cubic Ti3AlC (space group Pm-3m), bromine replacing carbon, 14.3% Br; r2SCAN meta-GGA; density of states within about 0.4 eV of the Fermi level: 0.794 states/eV per atom
tetragonal Ca2Ni3As4 (space group P4mm); HSE06 hybrid DFT; density of states within about 0.4 eV of the Fermi level: 0.376 states/eV per atom
monoclinic CrPd3Au2 (space group C2/m); BEEF-vdW (remark: not the ground state); density of states within about 0.4 eV of the Fermi level: 0.779 states/eV per atom; spin polarisation near the Fermi level: 52.39 %; largest spin moment on one atom: 3.147 μB
HfTiZr2Ni2Si6 (space group Cm); r2SCAN meta-GGA; density of states within about 0.4 eV of the Fermi level: 0.568 states/eV per atom; energy of mixing from TiZrNiSi3 and HfZrNiSi3 in the Amm2 structure: 13.50 meV/atom